orthorhombic LaPd<sub>2</sub>Pt<sub>3</sub> (Cmmm) by PBEsol => E<sub>form</sub> -0.6 eV atom⁻¹